First-principles data

Holes in alpha-Zn2V2O7 in C2/c was studied in HSE06 + SOC, where its Seebeck coefficient at 600 K (doping 1e+18 per cm³) equals 715 μV/K, its Seebeck coefficient at 600 K (doping 1e+19 per cm³) equals 517 μV/K, its Seebeck coefficient at 600 K (doping 1e+20 per cm³) equals 320 μV/K and its Seebeck coefficient at 600 K (doping 1e+21 per cm³) equals 130 μV/K.
Within hybrid DFT (HSE06), the Se 3d5/2 photoelectron line of alpha-selenious anhydride is found to have a binding energy from the valence band top of 55.72 eV.
Within DFT (r2SCAN), SrCaSn2O6 in Pmn21 (at 600 K) is found to have a lattice thermal conductivity (a) of 2.6 W/(m K), a lattice thermal conductivity (b) of 2.6 W/(m K) and a lattice thermal conductivity (c) of 2.7 W/(m K).
Within r2SCAN + SOC, AgScCr2O8 in I-4m2 (remark: The undoped crystal's own electrons and holes change the coefficient by 10 μV/K or more up to 10¹⁸ per cm³ at 600 K and up to 10¹⁹ at 900 K, and the second set's often at heavier doping and lower temperature too. Those values, of which some even have their sign reversed, hang on the gap, and on giving electrons and holes the same relaxation time. r2SCAN usually makes a gap too narrow. HSE06 gives these bands a gap of 1.73 eV) is found to have a undoped conductivity over relaxation time (a, 600 K) of 0.0027 ×10¹⁸ per Ω m s, a undoped conductivity over relaxation time (a, 900 K) of 0.058 ×10¹⁸ per Ω m s, a undoped conductivity over relaxation time (c, 600 K) of 0.0026 ×10¹⁸ per Ω m s and a undoped conductivity over relaxation time (c, 900 K) of 0.056 ×10¹⁸ per Ω m s.
Within r2SCAN+U, CoMnSc2O6 in P2_1/c (T/K = 300) is found to have a cubic forces at classical thermal displacements percent of harmonic of 14, a four phonon percent of heat carrying phonons scattering of 13 and a tunnelling percent of conductivity of 19.
Ba3SnP3 in P2_1/c (T/K = 300) was studied in r2SCAN+rVV10, where its frequency below which heat is carried (50%) equals 29 cm-1 and its frequency below which heat is carried (90%) equals 91 cm-1.
PtSeS in P3m1 was studied in hybrid DFT (HSE06), where its electronic permittivity equals 15.9, its refractive index equals 3.99, its birefringence equals 1.099, its reflectance below the gap equals 0.359 and its electronic polarisability equals 11.8 Å³ per formula unit.
Within HSE06 + SOC, CoSbP in P2_1/c is found to have a undoped conductivity over relaxation time (300 K) of 0.011 ×10¹⁸ per Ω m s, a undoped conductivity over relaxation time (600 K) of 0.47 ×10¹⁸ per Ω m s and a undoped conductivity over relaxation time (900 K) of 2.3 ×10¹⁸ per Ω m s.
Zr3Al2 in P42/mnm was studied in DFT (r2SCAN), where its mean on site force constant (Zr) equals 119 N/m and its mean on site force constant (Al) equals 130 N/m.
Within DFT (r2SCAN), neodymium orthoarsenate (NdAsO4) in I4_1/a is found to have a rms displacement along one axis at 298 K (Nd) of 0.065 Å, a rms displacement along one axis at 298 K (As) of 0.060 Å and a rms displacement along one axis at 298 K (O) of 0.083 Å.
Within DFT (r2SCAN), manganese(II) carbodiimide (MnCN2) in R-3m (T/K = 300) is found to have a frequency below which heat is carried (50%) of 93 cm-1 and a frequency below which heat is carried (90%) of 225 cm-1.
Within HSE06 + SOC, hole-type charge carriers in low-temperature argyrodite Li6AsS5I is found to have a Seebeck coefficient at 600 K (doping 1e+18 per cm³) of 678 μV/K, a Seebeck coefficient at 600 K (doping 1e+19 per cm³) of 480 μV/K, a Seebeck coefficient at 600 K (doping 1e+20 per cm³) of 286 μV/K and a Seebeck coefficient at 600 K (doping 1e+21 per cm³) of 110 μV/K.
Hole-type charge carriers in NaBeAs in P6_3/mmc was studied in HSE06 + SOC, where its highest power factor over relaxation time (300 K) equals 8.9 ×10¹⁰ W/(m K² s), its highest power factor over relaxation time (600 K) equals 32 ×10¹⁰ W/(m K² s) and its highest power factor over relaxation time (900 K) equals 69 ×10¹⁰ W/(m K² s).
La3(SeO3)4F in P6_3mc was studied in DFT (r2SCAN), where its strongest infrared line equals 674 cm-1, its strongest infrared line's intensity equals 3264 km/mol, its total infrared intensity equals 11569 km/mol and its highest polar longitudinal frequency equals 862 cm-1.
BaNiCr2O8 in R-3 (T/K = 300) was studied in r2SCAN+U, where its median free path (heat carriers) equals 16 nm, its median speed (heat carriers) equals 2.3 km/s and its median lifetime (heat carriers) equals 5.9 ps.
Mobile electrons in double perovskite LiBa2ReO6 in Fm-3m was studied in HSE06 + SOC, where its Seebeck coefficient at 900 K (doping 1e+18 per cm³) equals -738 μV/K, its Seebeck coefficient at 900 K (doping 1e+19 per cm³) equals -540 μV/K, its Seebeck coefficient at 900 K (doping 1e+20 per cm³) equals -343 μV/K and its Seebeck coefficient at 900 K (doping 1e+21 per cm³) equals -152 μV/K.
LaCuSe2 in P2_1/c was studied in HSE06 + SOC, where its undoped Seebeck coefficient with scattering by density of states (900 K) equals -93 μV/K.
PrBi2O4Br in P4/mmm was studied in DFT (r2SCAN), where its vibrational free energy (50 K) equals 44 meV/atom, its vibrational free energy (100 K) equals 41 meV/atom, its vibrational free energy (200 K) equals 24 meV/atom, its vibrational free energy (298 K) equals -2 meV/atom, its vibrational free energy (600 K) equals -121 meV/atom and its vibrational free energy (1000 K) equals -337 meV/atom.
Within DFT (r2SCAN), 3C-SiC in F-43m is found to have a specific heat at 300 K of 0.669 J/(g K).
Hole-type charge carriers in YBiSe3 in P2_1/m was studied in r2SCAN + SOC (remark: The undoped crystal's own electrons and holes change the coefficient by 10 μV/K or more up to 10¹⁸ per cm³ at 900 K, and the second set's often at heavier doping and lower temperature too. Those values hang on the gap, and on giving electrons and holes the same relaxation time. r2SCAN usually makes a gap too narrow. HSE06 gives these bands a gap of 1.04 eV), where its Seebeck coefficient at 900 K (doping 1e+18 per cm³) equals 330 μV/K, its Seebeck coefficient at 900 K (doping 1e+19 per cm³) equals 440 μV/K, its Seebeck coefficient at 900 K (doping 1e+20 per cm³) equals 256 μV/K and its Seebeck coefficient at 900 K (doping 1e+21 per cm³) equals 121 μV/K.
Within DFT (r2SCAN), Sn4OF6 in P2_12_12_1 (remark: signs depend on the cell's orientation) is found to have an ions' part of the Pockels coefficient (r63) of 1.09 pm/V, an ions' part of the Pockels coefficient (r52) of 0.33 pm/V and an ions' part of the Pockels coefficient (r41) of 0.32 pm/V.
YScCF2 in P3m1 (at 300 K) was studied in DFT (r2SCAN), where its median free path (heat carriers) equals 15 nm, its median speed (heat carriers) equals 3.7 km/s and its median lifetime (heat carriers) equals 3.6 ps.
ordered Na0.5Li1.5Si3 in Pnma (T/K = 600) was studied in DFT (r2SCAN), where its frequency below which heat is carried in 100 nm grains (50%) equals 75 cm-1 and its frequency below which heat is carried in 100 nm grains (90%) equals 175 cm-1.
Within r2SCAN + SOC, DyIrSi3 in I4mm (remark: The undoped crystal's own electrons and holes change the coefficient by 10 μV/K or more up to 10²¹ per cm³ at 300 K, up to 10²¹ at 600 K and up to 10²¹ at 900 K, and the second set's often at heavier doping and lower temperature too. Those values hang on the overlap, and on giving electrons and holes the same relaxation time. In the DFT code and without spin-orbit coupling, HSE06 gives these bands no gap) is found to have a undoped Seebeck coefficient (300 K) of 2 μV/K, a undoped Seebeck coefficient (600 K) of 3 μV/K and a undoped Seebeck coefficient (900 K) of 5 μV/K.